CH$_3$CH$_2$CH$_3$_ads → CH$_3$CH$_2$CH$_2$_ads + H_ads on silicon-terminated Mo$_3$Si(110) by rev-vdW-DF2 (remark: this method missed its lab check; the barrier may be too low, as DFT didn't follow the whole path) → activation barrier from the adsorbed reactant 1.11 eV, energy of the transition state relative to the gas-phase reactant 0.74 eV
*MoO$_2$F$_2$ → *MoO$_2$F + *F over Mo(321) by optB88-vdW//rev-vdW-DF2 (remark: the same calculation in rev-vdW-DF2 missed its lab check; it probably has a faster way to split) → activation barrier from the adsorbed reactant 0.34 eV, energy of the transition state relative to the gas-phase reactant -4.82 eV
reaction Rh(CH2CHCHCH2)(Cp)* → Rh(Cp)* + CH2CHCHCH2* on Rh(111) by RPBE//rev-vdW-DF2 (remark: DFT didn't follow the whole path) → activation barrier from the adsorbed reactant 0.57 eV, energy of the transition state relative to the gas-phase reactant 0.00 eV
the reaction CH2CCC* → CH2C* + C2* on Ni/Si-terminated NiSi(111) by optB88-vdW//rev-vdW-DF2 (remark: the same calculation in rev-vdW-DF2 missed its lab check; the surface itself rearranges; the barrier may be far too high, as the path may not begin at the reactant's lowest pose) → activation barrier from the adsorbed reactant 1.97 eV
surface step Ru(CH$_2$C(CH)CH$_2$)(CO)$_3$* → Ru(CO)$_3$* + CH$_2$C(CH)CH$_2$* on the Ru(10$\bar{1}$5) surface by rev-vdW-DF2 (remark: this method missed its lab check; the barrier may be too low, as DFT didn't follow the whole path) → activation barrier from the adsorbed reactant 0.42 eV
SiCl$_2$* → SiCl* + Cl* on Si-terminated TiSi(210) (b < c < a) by rev-vdW-DF2 (remark: this method missed its lab check) → activation barrier from the adsorbed reactant 0.14 eV, energy of the transition state relative to the gas-phase reactant -2.33 eV
the reaction SiHF2* → SiHF* + F* on Ir(211) by r²SCAN+rVV10//rev-vdW-DF2 (remark: the same calculation in rev-vdW-DF2 missed its lab check) → activation barrier from the adsorbed reactant 0.95 eV
reaction Rh(CH3C(O)CC(CH3)O)(acac)2* → Rh(acac)2* + CH3C(O)CC(CH3)O* on Al/Rh-terminated RhAl(110), acac: acetylacetonate by RPBE//rev-vdW-DF2 (remark: the surface itself rearranges; close to its periodic image, so may depend on the cell's size; the barrier may be too low, as DFT didn't follow the whole path; the barrier may be far too high, as the path may not begin at the reactant's lowest pose; the saddle is mainly another motion than the bond's breaking) → activation barrier from the adsorbed reactant 0.11 eV
surface reaction BN(ads) → B(ads) + N(ads) on Al-terminated RuAl(100) by RPBE//rev-vdW-DF2 → activation barrier from the adsorbed reactant 2.14 eV
SiCl$_2$F* dissociation to SiClF* + Cl* over the Ru/Si-terminated CsCl-type RuSi(110) slab by r²SCAN+rVV10//rev-vdW-DF2 (remark: the same calculation in rev-vdW-DF2 missed its lab check; the saddle is mainly another motion than the bond's breaking) → activation barrier from the adsorbed reactant 0.99 eV
dissociation of adsorbed Mo(NH$_3$)Cl$_2$ into adsorbed Mo(NH$_3$)Cl and Cl on Mo/N-terminated β-Mo$_2$N(001) by rev-vdW-DF2 (remark: this method missed its lab check) → activation barrier from the adsorbed reactant 0.45 eV
reaction Mo((CH3)3CN)* → Mo(CH3C(CH2)(CH3)N)* + H* on Si-terminated hexagonal MoSi2(10-11) by rev-vdW-DF2 (remark: this method missed its lab check) → activation barrier from the adsorbed reactant 1.66 eV
reaction Ti(N(CH3)2)3(NH3)(Cp)* → Ti(N(CH3)2)2(NH3)(Cp)* + N(CH3)2* on N/Ti-terminated TiN(100) by r²SCAN+rVV10//rev-vdW-DF2 (remark: the same calculation in rev-vdW-DF2 missed its lab check; only an estimate, as no saddle converged) → activation barrier from the adsorbed reactant 1.34 eV
reaction Co(cyclo[CCHCHCHCH])(Cp)* → Co(Cp)* + cyclo[CCHCHCHCH]* on Co(0001) by optB88-vdW//rev-vdW-DF2 (remark: the same calculation in rev-vdW-DF2 missed its lab check; the saddle has no imaginary mode on a rigid slab) → activation barrier from the adsorbed reactant 0.76 eV
reaction Ta(CH3OH)N* → TaN* + CH3OH* on N-terminated ε-TaN(10-11) by RPBE//rev-vdW-DF2 (remark: the barrier may be far too high, as the path may not begin at the reactant's lowest pose) → activation barrier from the adsorbed reactant 1.10 eV
the reaction Sc(CH3CH(CH2)CH3)I2* → Sc(CH3C(CH2)CH3)I2* + H* on Al/Sc-terminated Al3Sc(111) by RPBE//rev-vdW-DF2 (remark: the barrier may be too low, as DFT didn't follow the whole path) → activation barrier from the adsorbed reactant 0.75 eV
*HCOOH → *COOH + *H over Cu(111) by r²SCAN+rVV10//rev-vdW-DF2 (remark: the same calculation in rev-vdW-DF2 missed its lab check) → activation barrier from the adsorbed reactant 1.05 eV, energy of the transition state relative to the gas-phase reactant 0.43 eV
reaction cyclo[CH(Si)CHCHCHCH]* → (Cp)* + Si* on Si-terminated NbSi2(10-12) by r²SCAN+rVV10//rev-vdW-DF2 (remark: the same calculation in rev-vdW-DF2 missed its lab check; the barrier may be too low, as DFT didn't follow the whole path) → activation barrier from the adsorbed reactant 1.13 eV
*HN(CH$_3$)$_2$ → *N(CH$_3$)$_2$ + *H over W(110) by r²SCAN+rVV10//rev-vdW-DF2 (remark: the same calculation in rev-vdW-DF2 missed its lab check) → activation barrier from the adsorbed reactant 0.85 eV, energy of the transition state relative to the gas-phase reactant -0.72 eV
the reaction C2H5* → CH3* + CH2* on Al-terminated γ-TiAl(110) by RPBE//rev-vdW-DF2 → activation barrier from the adsorbed reactant 1.49 eV
dissociation of adsorbed CH$_3$C(O)CHC(CH$_2$)O into adsorbed CH$_3$C(O)CHCCH$_2$ and an adsorbed O atom on Si-terminated PtSi(011) (axes b < a < c) by r²SCAN+rVV10//rev-vdW-DF2 (remark: the same calculation in rev-vdW-DF2 missed its lab check) → activation barrier from the adsorbed reactant 1.38 eV
*C$_2$H$_5$ → *CH$_3$CH + *H over Ni(111) by rev-vdW-DF2 (remark: this method missed its lab check) → activation barrier from the adsorbed reactant 0.41 eV
breakdown of CH$_2$C already adsorbed on Al-terminated Al$_3$Ta(110) into CH$_2$* and adsorbed C by RPBE//rev-vdW-DF2 → activation barrier from the adsorbed reactant 1.95 eV
splitting of adsorbed SiF into fluorine and silicon adatoms on the IrSi(011) face terminated by its silicon layer (axes chosen so that b < a < c) by optB88-vdW//rev-vdW-DF2 (remark: the same calculation in rev-vdW-DF2 missed its lab check) → activation barrier from the adsorbed reactant 0.55 eV
CH$_4$_ads → CH$_3$_ads + H_ads on aluminum-terminated Al$_3$Ti(110) by rev-vdW-DF2 (remark: this method missed its lab check) → activation barrier from the adsorbed reactant 1.67 eV, energy of the transition state relative to the gas-phase reactant 1.54 eV
bond scission of adsorbed CH$_2$C(CH)CH$_2$ that gives CH$_2$CCH$_2$* and CH* on Si-terminated WSi$_2$(112) with the tetragonal crystal structure by r²SCAN+rVV10//rev-vdW-DF2 (remark: the same calculation in rev-vdW-DF2 missed its lab check; the barrier may be too low, as DFT didn't follow the whole path) → activation barrier from the adsorbed reactant 1.49 eV
surface decomposition of Al(CH$_3$)$_2$ClI* to Al(CH$_3$)$_2$I* + Cl* on the Al termination of θ-CuAl$_2$(001) by optB88-vdW//rev-vdW-DF2 (remark: the same calculation in rev-vdW-DF2 missed its lab check; a lower path, on which other bonds change too, may exist) → activation barrier from the adsorbed reactant 0.65 eV
reaction acac* → CH3C(O)CHC(CH2)O* + H* on Si-terminated CoSi2(111), acac: acetylacetonate by rev-vdW-DF2 (remark: this method missed its lab check) → activation barrier from the adsorbed reactant 0.60 eV
the reaction SiFI2* → SiI2* + F* on Si-terminated MnP-type RhSi(011) (axes b < a < c) by RPBE//rev-vdW-DF2 (remark: a lower path, on which other bonds change too, may exist) → activation barrier from the adsorbed reactant 0.54 eV
Al(CH$_3$CH(CH$_2$)CH$_3$)Cl$_2$* decomposition to Al(CH$_3$CH(CH$_2$)CH$_3$)Cl* + Cl* over the Al/Ni-terminated (110) surface of NiAl by r²SCAN+rVV10//rev-vdW-DF2 (remark: the same calculation in rev-vdW-DF2 missed its lab check) → activation barrier from the adsorbed reactant 0.40 eV, energy of the transition state relative to the gas-phase reactant -1.51 eV
reaction TiCpCl2* → TiCpCl* + Cl* on Si-terminated C49-TiSi2(021) (axes a < c < b) by optB88-vdW//rev-vdW-DF2 (remark: the same calculation in rev-vdW-DF2 missed its lab check; the surface itself rearranges; a much lower path may exist) → activation barrier from the adsorbed reactant 1.13 eV